Computed values

Calculations on a single Co adatom at a B step (with a triangular microfacet) of Ag(111) with RPBE yield an E(step foot) − E(terrace) of -0.515 eV.